DFT results

[PBEsol on r²SCAN+rVV10 geometries] freestanding (-101)-oriented monoclinic Hf0.5Zr0.5O2 (P21/c) thin film with a thickness of 8 cation layers, layered Hf/Zr ordering, 4 adsorbed H2O per face, 35 Å² surface cell (remark: not checked against measurements): E_rel w.r.t. monoclinic P21/c bulk and H2O(g) at 0 K = -193.8 meV per cation
[harmonic transition-state theory on r²SCAN+rVV10//rev-vdW-DF2] elementary step SiI2* + * → SiI* + I* on Mo(111) (remark: the same calculation in rev-vdW-DF2 missed its lab check on barriers; the path may rise further; only an estimate, as no saddle converged; a reactant or product has no intact minimum; further bonds break past the saddle): log10 of the forward rate coefficient in s⁻¹ at 200 °C = 12.2, log10 of the forward rate coefficient in s⁻¹ at 300 °C = 12.2, log10 of the forward rate coefficient in s⁻¹ at 400 °C = 12.2, log10 of the probability of reaction per surface impingement from the gas at 300 °C = 0.0
[binary-encounter-Bethe (BEB) theory on Hartree-Fock orbitals with an ωB97M-V threshold] gaseous AsH2Ph, name: phenylarsine (remark: not checked against measurements): peak total electron-impact ionisation cross-section = 17.1 Å², electron kinetic energy at the ionisation cross-section peak (E_peak) = 69 eV
[r²SCAN+rVV10] amorphous HfSiO4 network, reaction Hf-O + H2 → Hf-H + H-O of one molecule with one Hf-O bond, for a single typical 2.07 Å bond, target Hf 6-fold coordinated by O, leaving O attached to 1 Si and 2 Hf at 100° and 141° to the bond (remark: a learned potential made the glass; other bonds change too; the attacked bond doesn't fully break): ΔE_ZPE for the reaction (starting from the free gas and the empty glass) = 0.27 eV